{"compound": "NaPdSnO₄", "space_group": "Imma", "method": "r2SCAN shifted to the HSE06 gap", "computed absorption onset energy minus bandgap [eV]": 0.24, "optical absorption edge at 10 μm⁻¹ (direct transitions only) [eV]": 2.50, "coefficient of direct absorption for 589 nm light [per μm]": 0.00, "ideal solar conversion efficiency of a 0.5 micron thick PV cell without phonon-assisted absorption [%]": 15.1}
{"compound": "ZnMnSnO₄", "space_group": "Imma", "method": "r2SCAN+U shifted to the HSE06 gap", "computed absorption onset energy minus bandgap [eV]": 1.36, "optical absorption edge at 10 μm⁻¹ (direct transitions only) [eV]": 4.08, "coefficient of direct absorption for 589 nm light [per μm]": 0.68, "ideal solar conversion efficiency of a 0.5 micron thick PV cell without phonon-assisted absorption [%]": 12.7}
{"compound": "SrMnPuO6", "space_group": "P-31c", "method": "r2SCAN shifted to the HSE06 gap", "computed absorption onset energy minus bandgap [eV]": 0.03, "optical absorption edge at 10 μm⁻¹ (direct transitions only) [eV]": 4.02, "coefficient of direct absorption for 589 nm light [per μm]": 0.00, "ideal solar conversion efficiency of a 0.5 micron thick PV cell without phonon-assisted absorption [%]": 6.9}
{"compound": "CaYCuTe₂S", "space_group": "Cmcm", "method": "r2SCAN shifted to the HSE06 gap", "computed absorption onset energy minus bandgap [eV]": 0.63, "optical absorption edge at 10 μm⁻¹ (direct transitions only) [eV]": 2.88, "coefficient of direct absorption for 589 nm light [per μm]": 3.6, "ideal solar conversion efficiency of a 0.5 micron thick PV cell without phonon-assisted absorption [%]": 15.4}
{"compound": "MgIn₂Te₄", "space_group": "I-4", "method": "r2SCAN+rVV10 shifted to the HSE06 gap", "computed absorption onset energy minus bandgap [eV]": 0.04, "optical absorption edge at 10 μm⁻¹ (direct transitions only) [eV]": 2.64, "coefficient of direct absorption for 589 nm light [per μm]": 1.7, "ideal solar conversion efficiency of a 0.5 micron thick PV cell without phonon-assisted absorption [%]": 20.8}
{"compound": "SrYAlSe₄", "space_group": "P2₁/m", "method": "r2SCAN+rVV10 shifted to the HSE06 gap", "computed absorption onset energy minus bandgap [eV]": 1.09, "optical absorption edge at 10 μm⁻¹ (direct transitions only) [eV]": 3.72, "coefficient of direct absorption for 589 nm light [per μm]": 0.00, "ideal solar conversion efficiency of a 0.5 micron thick PV cell without phonon-assisted absorption [%]": 3.3}
{"compound": "KCuZrSe₃", "space_group": "Cmcm", "method": "r2SCAN shifted to the HSE06 gap", "computed absorption onset energy minus bandgap [eV]": 0.05, "optical absorption edge at 10 μm⁻¹ (direct transitions only) [eV]": 2.14, "coefficient of direct absorption for 589 nm light [per μm]": 8.5, "ideal solar conversion efficiency of a 0.5 micron thick PV cell without phonon-assisted absorption [%]": 29.6}
{"compound": "MgCdTeSe", "space_group": "Cc", "method": "r2SCAN+rVV10 shifted to the HSE06 gap", "computed absorption onset energy minus bandgap [eV]": 0.12, "optical absorption edge at 10 μm⁻¹ (direct transitions only) [eV]": 3.49, "coefficient of direct absorption for 589 nm light [per μm]": 0.00, "ideal solar conversion efficiency of a 0.5 micron thick PV cell without phonon-assisted absorption [%]": 13.2}